First-principles data

When the (11-20) surface of Cs2Y2S3Te (space group P3m1) (8.3 Å film) is calculated with HISS+SOC, the ionization potential (IP) is 4.39 eV. When the point defect Pd_Al in β1-Cu3Al (1 in every 8 substituted) is calculated with DFT (r2SCAN), the unit-cell edge length a is 5.789 Å, the average nearest-neighbor distance at the 8-coordinate dopant site is 2.544 Å and the relative change in mean atomic volume is 0.381 %. We ran r2SCAN+D3(BJ) on a sheet of HfVS2Se2 (space group Cm) (layer number N = 1) and found that its density of states within about 0.2 eV of the Fermi energy is 0.258 states/eV per atom, its spin polarization near EF is 64.41 % and its maximum local spin moment is 1.343 μB. When the point defect Co_Cu in LaCuO3 (space group R-3c) (1 in every 8 substituted) is calculated with DFT (r2SCAN), the density of states within about 0.4 eV of the Fermi energy is 0.119 states/eV per atom, the spin polarization near EF is -7.78 %, the net spin magnetic moment per cell is 1.996 μB and the maximum local spin moment is 2.557 μB. We ran hybrid DFT (HSE06) on the (100) surface plane of MgHg2Zn2Se5 (space group I-4m2) (4.2 Å slab) and found that its calculated Eg is 2.52 eV. When the (001) surface plane of Co2Pt2Ni3 (space group I4/mmm) (12.2 Å slab) is calculated with DFT (r2SCAN), the specific surface energy is 1.72 J/m^2. We ran DFT (LDA) on the (100) surface plane of Pb2OF2 (space group P42/nmc) (8.2 Å slab) and found that its ionization potential (IP) is 6.78 eV. We ran BLYP on a (100) film of Y2AuSi2 (approximately 10 Å thick, indexed in the unit cell of the ordered structure) and found that its density of states within about 0.2 eV of the Fermi energy is 0.537 states/eV per atom. When a vanadium-on-silicon substitution in Zn2SiO4 (space group I-42d) (1 in every 4 substituted) is calculated with DFT (r2SCAN), the unit-cell edge length a is 7.031 Å, the unit-cell parameter c is 6.551 Å, the average nearest-neighbor distance at the 4-coordinate dopant site is 1.792 Å and the relative change in mean atomic volume is 2.233 %. We ran hybrid DFT (HSE06) on Sc2InGaO6 (space group R-3) (remark: doubtful: it includes the strain energy of another functional's geometry) and found that its mixing energy relative to ScInO3 and ScGaO3 in the R-3 structure is 2.302 meV per atom. When the neutral point defect In_Rh in Y3Rh2AuIn3 (space group P31m) (27-site supercell, all Δμ = 0 relative to the elemental phases) is calculated with DFT (PBEsol), the defect formation energy is 0.53 eV. We ran DFT (PBEsol) on Tl2MnSnTe4 (space group I-42m) (remark: not the ground state) and found that its formation enthalpy is -0.16 eV atom⁻¹. When the neutral point defect v_O in K2MgC2O6 (space group R-3m) (44-site supercell) is calculated with DFT (r2SCAN), the average displacement of first-nearest-neighbor atoms away from the defect site is -0.132 Å and the largest atomic shift in the host crystal is 0.134 Å. When a neutral Cu vacancy in La2Cu3Si (space group P63/mmc) (36-atom cell, from the pure elements) is calculated with r2SCAN+SOC (remark: doubtful: it includes the strain energy of another functional's geometry), the defect formation energy is 0.66 eV. When SrAu2SiSe4 (space group I222) is calculated with HISS, the calculated Eg is 1.88 eV. We ran DFT (r2SCAN) on the point defect Mg_Fe (site 2 of 4) in Fe13Ge3 (space group Pm-3m) (1 in every 26 substituted) and found that its unit-cell edge length a is 5.791 Å, its average nearest-neighbor distance at the 8-coordinate dopant site is 2.555 Å and its relative change in mean atomic volume is 1.169 %. When the point defect Ru_Rh (4-fold site) in Sr2Rh3AgSb4 (space group P-4m2) (dopant: Ru, 16.7%) is calculated with DFT (r2SCAN) (remark: doubtful), the net spin magnetic moment per cell is 1.233 μB. When YCuSe2 (space group P2/m) is calculated with DFT (r2SCAN), the formation enthalpy is -1.44 eV atom⁻¹. When the (110) surface plane of PtPdCu2 (space group Fm-3m) (8.4 Å slab) is calculated with DFT (PBEsol), the workfunction is 5.33 eV. We ran WC on Rh substituting for Co (12-fold site) in CrCo5As (space group P4/mmm) (1 in 20) (remark: doubtful) and found that its density of states within about 0.4 eV of the Fermi energy is 1.092 states/eV per atom, its spin polarization near EF is -49.35 %, its net spin magnetic moment per cell is 6.078 μB and its maximum local spin moment is 1.401 μB. When the (101) surface plane of LaCoSb2 (space group P4/nmm) (11.9 Å slab) is calculated with HSE03, the density of states within about 0.2 eV of the Fermi energy is 0.298 states/eV per atom, the spin polarization near EF is -12.12 % and the maximum local spin moment is 1.919 μB. We ran DFT (r2SCAN) on the neutral point defect v_Mo (site 1 of 2) in a sheet of MoReS4 (36-site supercell) and found that its distance between the outermost atomic planes is 3.123 Å, its average displacement of first-nearest-neighbor atoms away from the defect site is 0.056 Å and its largest atomic shift in the host crystal is 0.340 Å. When the point defect Hf_Ta in ScTaFe4 (space group F-43m) (1 in every 4 substituted) is calculated with MS-B86bl, the density of states within about 0.4 eV of the Fermi energy is 0.648 states/eV per atom, the spin polarization near EF is 0.08 % and the maximum local spin moment is 2.093 μB. We ran DFT (r2SCAN) on LuGaC (space group P21/m) and found that its average volume per atom is 15.0 Å^3/atom. When the (100) surface of CoTi2Si2 (space group P4/mbm) (8.8 Å film) is calculated with hybrid DFT (HSE06), the density of states within about 0.2 eV of the Fermi energy is 0.375 states/eV per atom. We ran BEEF-vdW on the neutral point defect v_Pd in Sc4CoPd2Zn (space group R-3m) (32-site supercell) and found that its density of states within about 0.4 eV of the Fermi energy is 0.731 states/eV per atom. We ran hybrid DFT (HSE06) on InGa4NAs4 (space group Cm) and found that its calculated Eg is 0.18 eV. We ran N12 on Ru7Co (space group P-6m2) and found that its net magnetic moment μ is 0.14 μB per atom. When a neutral Co-on-Pt antisite in FeCo2Pt (space group P4/mmm) (32-atom cell) is calculated with BEEF-vdW, the density of states within about 0.4 eV of the Fermi energy is 0.997 states/eV per atom, the spin polarization near EF is -61.33 %, the net spin magnetic moment per cell is 53.9 μB and the maximum local spin moment is 2.856 μB. When Mg2Y4MnCrB2 (space group I4/mmm) is calculated with DFT (r2SCAN), the bulk modulus B0 is 66 GPa. We ran WC on Hf2ScPdCu2Zn3 (space group Amm2) and found that its density of states within about 0.4 eV of the Fermi energy is 0.732 states/eV per atom. We ran DFT (r2SCAN) on Ba2MgGa7 (space group P-4m2) and found that its density of states within about 0.4 eV of the Fermi energy is 0.273 states/eV per atom.